Al3 In1 Mg2 O8 [No. 8] / optPBE-vdW (remark: doubtful) / orientationally averaged effective hole mass (harmonic average): 1.921 m0
In1 Mo2 O8 Tl1 [No. 164] / TASK (remark: doubtful) / orientationally averaged effective hole mass (harmonic average): 3.006 m0
Cl4 K2 O2 Ru1 [No. 139] / r²SCAN (remark: doubtful) / orientationally averaged effective hole mass (harmonic average): 2.772 m0
AgZnAlS3 [Cm] / rev-vdW-DF2 / orientationally averaged effective hole mass (harmonic average): 1.205 m0
Ca1 Mg5 Sb4 [No. 164] / PBEsol (remark: doubtful: the gap is so narrow that the bands may be inverted) / orientationally averaged effective hole mass (harmonic average): 0.188 m0
Cu4 In3 O8 Y1 [No. 166] / PBEsol (remark: doubtful) / orientationally averaged effective hole mass (harmonic average): 3.113 m0
O8 Sn3 Sr2 [No. 12] / HSE06 / orientationally averaged effective hole mass (harmonic average): 3.905 m0 / shear modulus (VRH average): 47.96 GPa / Hill-averaged Young's modulus: 126.3 GPa / largest normal-mode wavenumber at the simulation cell's Brillouin-zone center: 629.0 1/cm / polycrystalline Poisson's ratio ν (Hill average): 0.317 / longitudinal sound velocity vl (polycrystalline): 5.620 km/s
Be1 Cd1 Hg1 Te3 [No. 8] / TM / orientationally averaged effective hole mass (harmonic average): 0.208 m0
Br2 Cl1 Cs3 [No. 63] / r2SCAN+D4 / orientationally averaged effective hole mass (harmonic average): 1.940 m0 / largest normal-mode wavenumber at the simulation cell's Brillouin-zone center: 114.6 1/cm
SnGeHfO6 [P312] / r²SCAN / orientationally averaged effective hole mass (harmonic average): 1.187 m0
Be2 S1 Te4 Zn3 [No. 160] / PBEsol / orientationally averaged effective hole mass (harmonic average): 0.255 m0 / shear modulus (VRH average): 23.65 GPa / Hill-averaged Young's modulus: 62.27 GPa / elastic tensor component C11: 83.68 GPa / elastic tensor component C12: 46.33 GPa
Al4 Cu1 Ga1 O8 [No. 160] / r²SCAN (remark: doubtful: two programs disagree under PBEsol) / orientationally averaged effective hole mass (harmonic average): 6.738 m0
Ag2 Se1 Te3 Y2 [No. 8] / TASK / orientationally averaged effective hole mass (harmonic average): 0.412 m0
Al2 Ga1 In1 N6 Sc2 [No. 6] / PBEsol (remark: doubtful) / orientationally averaged effective hole mass (harmonic average): 0.566 m0
Be2 Cd1 S2 Se2 Zn1 [No. 5] / PBEsol / orientationally averaged effective hole mass (harmonic average): 0.369 m0 / shear modulus (VRH average): 34.79 GPa / Hill-averaged Young's modulus: 90.23 GPa / polycrystalline Poisson's ratio ν (Hill average): 0.297 / longitudinal sound velocity vl (polycrystalline): 5.157 km/s
BaAgBiSeS2 [Pm] / PBEsol (remark: doubtful) / orientationally averaged effective hole mass (harmonic average): 1.713 m0